Crystal	Space group	Case	Functional	Remark	Result
trigonal Ta$_{2}$N	P-3m1	randomly distributed substitutional Ti on Ta sites, concentration 5% on the tantalum sublattice, 3.0 per 100 sites overall	DFT-PBEsol	-	minimum Ti–Ti nearest-neighbor distance 2.94 Å; closest Ti···N contact 2.09 Å; closest Ti···Ta contact 2.96 Å; minimum N–N nearest-neighbor distance 2.98 Å; closest N···Ta contact 2.14 Å; minimum Ta–Ta nearest-neighbor distance 2.92 Å
breakdown of CHCHCHCHC already adsorbed on rhodium (111) into CHCHCHC* and CH*	-	-	harmonic transition-state theory on RPBE//rev-vdW-DF2	-	decadic logarithm of the forward rate coefficient in s⁻¹ at 200 °C 2.3; decadic logarithm of the forward rate coefficient in s⁻¹ at 300 °C 4.2; decadic logarithm of the forward rate coefficient in s⁻¹ at 400 °C 5.6; log10(k$_{rev}$/s⁻¹) at 300 °C, per site at unit coverages 4.2
gaseous disilazane	-	-	ωB97X-D3(BJ)	-	shortest Si–H bond distance 1.481 Å; largest bond distance r(Si–H) 1.487 Å; d(Si-N) 1.726 Å; d(N-H) 1.011 Å
fcc Ir	Fm-3m	Ag–vacancy pair moving on the Ir sublattice, path: the lowest for long-range travel	DFT-PBEsol	-	migration energy 2.81 eV
amorphous SiN:H containing 20 at.% hydrogen (modeled as Si$_{44}$N$_{62}$H$_{26}$)	-	reaction Si-H + H2O → Si-OH + H2 of one molecule with one Si-H bond, 3 typical bonds, averaged	r2SCAN on r2SCAN+rVV10 geometries	barely checked against measurements; the glass is a bond-switching model; probably about 0.2 eV too low, to judge by coupled cluster on molecules	transition state energy E$_{TS}$ (referenced to the free gas and pristine glass) 1.74 eV; reaction barrier measured from the molecule's most stable state beside the bond 2.26 eV
melt-quenched amorphous InGaZnO$_{4}$ (quench rate 3 K/ps)	-	O atom (bonded to 1 Ga and 2 Zn at 1.85 to 1.93 Å), no defects, quench #2	DFT-r2SCAN	such values missed their lab check; a learned potential made the glass	¹⁷O quadrupolar coupling constant C_Q 3.94 MHz; η (EFG) 0.53
cation-codoped polar orthorhombic ZrO$_{2}$ containing Gd (12.5% of cation sites) and Ta (12.5% of cation sites)	-	stress-free, single Zr$_{24}$Gd$_{4}$Ta$_{4}$O$_{64}$ special quasirandom structure, collective polarization reversal through the nonpolar tetragonal intermediate	r2SCAN+rVV10	-	average anion displacement relative to the cations 0.565 Å; path-averaged effective charge of an anion -1.97 e
NiAl	Pm-3m	slip by [001] on (100)	LDA on r2SCAN geometries	not checked against measurements	γ$_{usf}$ with in-plane atomic positions held fixed and relaxation along the plane normal 1561 mJ/m²
aqueous-phase [MoOF$_{5}$]−	-	octahedral, spin multiplicity 1	ωB97M-V/SMD//B3LYP-D4 with 12 explicit outer waters	-	total IAO charge on the outer water molecules -0.13 e
isolated neutral Kr–Pd diatomic system	-	lowest state found, positive when the dipole vector (− to +) points toward Pd	scalar-relativistic r2SCAN	-	net electric dipole at a pair distance of 0.7 Å 1.01 D; net electric dipole at a pair distance of 0.8 Å -0.70 D; net electric dipole at a pair distance of 0.9 Å -0.95 D; net electric dipole at a pair distance of 1 Å -0.03 D; net electric dipole at a pair distance of 1.1 Å 0.81 D; net electric dipole at a pair distance of 1.2 Å 1.34 D
amorphous In-Ga-Zn oxide (In:Ga:Zn = 2:1:1)	-	O atom (bonded to 2 In and 1 Ga; 2.35 Å from the defect) at an O vacancy holding two H (charge +2; as one H on metal and a hydroxyl; the missing O was bonded to 1 In, 1 Ga and 2 Zn; nearest metals In at 1.8 Å, Zn at 2.0 Å, Zn at 2.2 Å, Ga at 2.4 Å and Zn at 3.6 Å)	DFT-r2SCAN	not checked against measurements; a learned potential made the glass; without the cell's charged background, about 0.2 eV higher per unit of positive charge; with the core hole its sign may differ	initial-state chemical shift of the O 1s binding energy from its mean in the defect-free film -0.35 eV; initial-state O 1s core-level shift (CLS) from the same atom's binding energy in the pristine structure 0.14 eV
second transition state in the aqueous cleavage of the Si-H bond of Si(SiH3)2F-H (a cluster model of silicon) by OH⁻	-	3 further explicit waters, etchant at 1 mol/L, associative path; at this point: Si-H breaks and 2 H transfers	B3LYP-D4/C-PCM	-	distance between the central Si and the leaving H 2.103 Å; imag. freq. (abs. value) 874 cm-1
Ga-Zn-O in the amorphous phase (Ga:Zn at. ratio 1:1)	-	O atom (bonded to 2 Ga and 1 Zn; 3.24 Å from the defect) at an O vacancy (charge +2; the missing O was bonded to 2 Ga and 1 Zn; nearest metals Zn at 2.7 Å, Ga at 2.7 Å, Ga at 3.1 Å, Zn at 3.7 Å and Ga at 3.8 Å)	HSE06 on r2SCAN geometries	such values missed their lab check; a learned potential made the glass	¹⁷O quadrupolar coupling constant C_Q 6.98 MHz
amorphous 2:1:3 indium-gallium-zinc oxide	-	O atom (neighbours Ga at 1.85 Å (which has 3 O), Zn at 1.90 Å (3 O), Zn at 1.97 Å (4 O); 3.13 Å from the defect) at an O vacancy (charge +1; the missing O was bonded to 1 Ga and 2 Zn; nearest metals Ga at 1.7 Å, Zn at 2.0 Å, Zn at 2.1 Å, Zn at 3.0 Å and Ga at 3.5 Å)	DFT-r2SCAN	not checked against measurements; a learned potential made the glass; this form is never the stable one in HSE06	contact hyperfine parameter for O-17 -39.1 MHz; principal ¹⁷O hyperfine coupling constant of smallest magnitude -26.9 MHz; intermediate-magnitude principal value of the ¹⁷O hyperfine tensor -27.4 MHz; oxygen-17 principal hyperfine parameter A of largest magnitude -63.1 MHz
the reaction CHOH* → HCO* + H* on Si-terminated tetragonal WSi2(112)	-	-	harmonic transition-state theory on r2SCAN+rVV10//rev-vdW-DF2	the same calculation in rev-vdW-DF2 missed its lab check on barriers	log10(k$_{rev}$/s⁻¹) at 300 °C, per site at unit coverages 0.6
amorphous Al$_{2}$O$_{3}$ with a surface OH density of 7.2 nm⁻²	-	F atom (bonded to Al of the surface; accepting an H bond from O) of reacted F2 (split into 2 × F (on Al)), surface coverage 0.90 nm⁻²	HSE06 ΔSCF on r2SCAN+rVV10 geometries	its lab check passed, but had no case like this; one small patch, and a learned potential made the glass; the surface is metastable, as it has a lower form; other products may be lower	binding energy E$_{b}$ of the fluorine 1s level with respect to the vacuum level of the surface without adsorbates (calibrated to one measured line) 691.17 eV
dissociation of adsorbed Al(C$_{2}$H$_{5}$)$_{3}$F into Al(C$_{2}$H$_{5}$)$_{3}$* and F* on Al-terminated Al$_{3}$Ti(110)	-	-	harmonic transition-state theory on rev-vdW-DF2	this method missed its lab check on barriers; only an estimate, as no saddle converged; a reactant or product has no intact minimum	decadic logarithm of the forward rate coefficient in s⁻¹ at 200 °C 5.0; decadic logarithm of the forward rate coefficient in s⁻¹ at 300 °C 6.5; decadic logarithm of the forward rate coefficient in s⁻¹ at 400 °C 7.5
TiSi2	Fddd	N trapped at a vacancy of Ti, N next to 2 Si	DFT-r2SCAN	-	closest N-Si contact 1.72 Å; N–vacancy distance (vacancy on the nearest ideal Ti site) 1.41 Å
MgF2(110)	-	reaction Mg* + 2 F* + PMe3(g) → Mg vacancy + MgF2(PMe3)(g) at a top Mg atom (originally bonded to 5 F), 1.58 nm² cell	RPBE//r2SCAN+rVV10	not checked against measurements	overall reaction energy, normalized per atom removed 3.53 eV
amorphous Ga-Zn oxide (Ga:Zn = 2:1)	-	Ga atom (neighbours O at 1.82, 1.83, 1.84 and 1.90 Å; nearest metal Ga at 3.05 Å; 4.78 Å from the defect) at an O vacancy holding one H (charge 0; as H on metal; the missing O was bonded to 3 Ga; nearest metals Ga at 1.6 Å, Ga at 1.9 Å, Ga at 2.1 Å, Ga at 3.6 Å and Ga at 3.6 Å)	DFT-r2SCAN	not checked against measurements; a learned potential made the glass; this method's Ga and In couplings were 30 to 70% too small in two measured radicals; the isotropic part lacks core polarization; this form is never the stable one in HSE06	⁶⁹Ga isotropic hyperfine coupling constant 71.1 MHz; principal ⁶⁹Ga hyperfine coupling constant of smallest magnitude 69.1 MHz; intermediate-magnitude principal value of the ⁶⁹Ga hyperfine tensor 69.3 MHz; ⁶⁹Ga hyperfine principal value (largest in magnitude) 75.0 MHz
antipolar orthorhombic (Pbca) ZrO2 with Y on 12.5% of the cation sites, Si on 6.25% of the cation sites and compensating vacancies on 3.12% of the O sites	-	stress-free, one quasi-random Zr26Y4Si2O62 cell	HSE06 on r2SCAN+rVV10 geometries	not checked against measurements	energy relative to the polar orthorhombic Pca2_1 phase 10.8 meV per formula unit
amorphous In-Ga-Zn oxide (In:Ga:Zn = 1:3:6)	-	O atom (bonded to 2 In, 1 Ga and 1 Zn at 1.87 to 2.27 Å), defect-free, quenched sample 1	HSE06 on r2SCAN geometries	such values missed their lab check; a learned potential made the glass	¹⁷O quadrupolar coupling constant C_Q 5.68 MHz
amorphous In-Ga-Zn oxide (In:Ga:Zn = 3:1:2)	-	In atom (bonded to 6 O; to 5 O without the defect; 3.53 Å from the defect) at interstitial H (charge +1; as a hydroxyl; nearest metals Zn at 2.5 Å, Ga at 2.5 Å, In at 2.6 Å, In at 2.8 Å and In at 2.9 Å)	HSE06 on r2SCAN geometries	such values missed their lab check, which had only other elements; a learned potential made the glass; the sign means little, as η is near 1	¹¹⁵In NMR quadrupolar coupling parameter C_Q -137 MHz
gas-phase dissociation AlMe(tBu)⁺ → AlMe + tBu⁺	-	-	ωB97M-V//ωB97X-D3(BJ)	not checked against measurements	E$_{diss}$ at 0 K 1.95 eV